According to r2SCAN+rVV10//rev-vdW-DF2, the dissociation of AlH(hfac)* into AlH* and hfac* on Cu(111) (hfac: hexafluoroacetylacetonate) (remark: the same calculation in rev-vdW-DF2 missed its lab check; a much lower path may exist) has an activation energy (Ea) relative to the adsorbed reactant state of 2.28 eV. At the r2SCAN+rVV10//rev-vdW-DF2 level, the reaction Ni(EtCp)2* → Ni(EtCp)* + (EtCp)* on Al/Ni-terminated NiAl(110) precovered with 2.4 (EtCp) per nm² (in-plane cell area 1.64 nm²) (remark: the same calculation in rev-vdW-DF2 missed its lab check on clean surfaces' barriers; the layer rearranges into a higher form than its reference, and a lower one may exist; the search may have missed a lower arrangement of the layer; DFT didn't follow the whole path; the saddle is mainly another motion than the bond's breaking) shows an activation energy (Ea) relative to the adsorbed reactant state of 2.64 eV and an apparent activation energy relative to the gas-phase reactant of 1.68 eV. At the optB88-vdW//rev-vdW-DF2 level, the reaction MoO2(acac)2* → MoO2(acac)* + acac* on Mo(110) precovered with 1.7 acac per nm² (1.75 nm² cell, acac: acetylacetonate) (remark: the same calculation in rev-vdW-DF2 missed its lab check on clean surfaces' barriers; the layer rearranges into a higher form than its reference, and a lower one may exist; the search may have missed a lower arrangement of the layer) shows an activation energy (Ea) relative to the adsorbed reactant state of 1.18 eV, an apparent activation energy relative to the gas-phase reactant of -4.38 eV and a ΔETS relative to the clean surface (gas-phase reference for both) of 1.54 eV. According to r2SCAN+rVV10//rev-vdW-DF2, the reaction IrCp(CO)2* → Ir(cyclo[CCHCHCHCH])(CO)2* + H* on Ir(111) precovered with 1.2 (Cp) per nm² (in-plane cell area 1.61 nm²) (remark: the same calculation in rev-vdW-DF2 missed its lab check on clean surfaces' barriers; an adsorbate's ring lies on the surface, and has nearly left its metal) has an activation energy (Ea) relative to the adsorbed reactant state of 0.66 eV. At the optB88-vdW//rev-vdW-DF2 level, CH₃CH(CH₃)OH(ads) → CH₃C(CH₃)OH(ads) + H(ads) on Rh(111) at a CH₂CHCH₂ precoverage of 3.0 nm⁻² (in-plane cell area 1.01 nm²) (remark: the same calculation in rev-vdW-DF2 missed its lab check on clean surfaces' barriers) shows an activation energy (Ea) relative to the adsorbed reactant state of 1.19 eV and an apparent activation energy relative to the gas-phase reactant of 0.39 eV. According to rev-vdW-DF2, the reaction Hf(CH3O)(MeCp)2(CH3)* → Hf(CH3O)(MeCp)(CH3)* + (MeCp)* on Si-terminated HfSi(210) (axes b < c < a) (remark: this method missed its lab check; DFT didn't follow the whole path) has an activation energy (Ea) relative to the adsorbed reactant state of 0.99 eV and an apparent activation energy relative to the gas-phase reactant of -0.91 eV. At the rev-vdW-DF2 level, the reaction Co(CH₂CHCH₂)(CO)₃* → Co(CO)₃* + CH₂CHCH₂* on Co/Si-terminated CoSi(100) precovered with 15.4 H per nm² (in-plane cell area 1.56 nm²) (remark: this method missed its lab check on clean surfaces' barriers; an adsorbed state may be short-lived; DFT didn't follow the whole path) shows an activation energy (Ea) relative to the adsorbed reactant state of 0.72 eV. According to optB88-vdW//rev-vdW-DF2, the reaction H2O* → OH* + H* on Ru(10-15) precovered with 0.6 cymene per nm² (1.69 nm² cell, cymene: p-cymene) (remark: the same calculation in rev-vdW-DF2 missed its lab check on clean surfaces' barriers; the search may have missed a lower arrangement of the layer) has an activation energy (Ea) relative to the adsorbed reactant state of 0.65 eV and a reverse reaction barrier with respect to separately adsorbed products of 1.52 eV.